DFT results

Crystal, Space group, Functional, Calculated band gap [eV]
ruthenium(VIII) oxide (RuO₄), C2/c, HSE06, 3.67